According to r²SCAN+rVV10, Rb4(O2)Br3 (C2/c) has a mean Bader basin volume (Rb) of 28.3 Å³, a mean Bader basin volume (O) of 16.2 Å³ and a mean Bader basin volume (Br) of 46.2 Å³. At the r²SCAN level, ordered Hf0.2Ti0.8Zn (P4/mmm) shows an electrons per atom (filled shells, Hf 5d) of 3.6, a band centre from the Fermi level (filled shells, Hf 5d) of -1.93 eV, an electrons per atom (filled shells, Ti 3d) of 3.2, a band centre from the Fermi level (filled shells, Ti 3d) of -1.40 eV, an electrons per atom (filled shells, Zn 3d) of 9.9 and a band centre from the Fermi level (filled shells, Zn 3d) of -7.35 eV. According to r²SCAN, Sc6CO2N3 (C2/m) has a bulk modulus of 198 GPa. According to r²SCAN, CaPd6Bi4 (P-6m2) has a field gradient Vzz (Ca) of -1.21 ×10²¹ V/m², a field gradient's asymmetry (Ca) of 0.00, a quadrupole coupling size (Ca) of 1.20 MHz and a highest NQR line (Ca) of 0.257 MHz. At the r²SCAN+rVV10 level, K3GeTe3 (C2/c) shows an electron mass (at 6° from [101]) of 0.37 m_e, an electron mass (at 22° from [10−1]) of 0.62 m_e and an electron mass (along b) of 0.80 m_e. At the r²SCAN level, Ca4ScTa3N8 (R-3m) shows a unscreened plasma energy of free electrons of 4.22 eV, a least unscreened plasma energy over polarisations of 3.82 eV, a lowest plasmon of 1.63 eV, a width of clear window above plasmon of 0.92 eV, a sunlight absorbed by an opaque piece of 59 % and a daylight through a 10 nm film of 86 %. At the r²SCAN level, pyrochlore Ca2Ir2O7 shows a magnetic moment of 0.1 μB per atom. According to r²SCAN, LiPaGeS4 (Imma) has an electrons per atom (filled shells, S 3p) of 4.5 and a band centre from the valence band top (filled shells, S 3p) of -2.62 eV.